Formula & Symmetry & Functional & Remark & Mean electron mass [electron masses] \\
\hline
Ag$_{2}$CdSiSe$_{2}$Te$_{2}$ & No. 5 & LDA & doubtful: the gap is so narrow that the bands may be inverted & 0.05 \\
Pb$_{3}$SnTe$_{4}$ & No. 12 & GAM & doubtful & 0.15 \\
Pb$_{4}$S$_{2}$SeTe & No. 99 & r²SCAN & - & 0.91 \\
BaSrAg$_{4}$S$_{4}$ & No. 12 & GGA-PBEsol & - & 0.15 \\
B$_{5}$PAs$_{2}$Sb$_{2}$ & No. 44 & r²SCAN & doubtful & 0.30 \\
Sr$_{2}$Ca$_{2}$Sb$_{2}$S & No. 139 & GGA-PBEsol & - & 0.24 \\
ordered Ba$_{0.25}$Sr$_{0.75}$S & No. 65 & HSE & doubtful & 0.42 \\
CsKPdI2Cl2 & P2/m & HISS & - & 0.60 \\
Cu$_{3}$Sc$_{3}$SeS$_{5}$ & No. 157 & rev-vdW-DF2 & doubtful & 1.32 \\
mercury(II) metavanadate & No. 12 & MS2 & doubtful & 4.71 \\
Ca$_{3}$PIBr$_{2}$ & No. 123 & GGA-PBEsol & - & 0.33 \\
Cs$_{2}$SrZnI$_{2}$Br$_{4}$ & No. 139 & GGA-PBEsol & - & 0.30 \\
BeAg₂I₄ & I-42m & vdW-DF3-opt2 & - & 0.23 \\
CsSrInBr$_{6}$ & No. 149 & optB88-vdW & doubtful: it relaxed to a cell whose proportions differ from the given one's by over 8% & 0.63 \\
C$_{2}$Br$_{4}$S$_{2}$ & No. 14 & HSE06+D3(BJ) & - & 1.96 \\
Cd₃SSeTe & Imm2 & MVS & - & 0.17 \\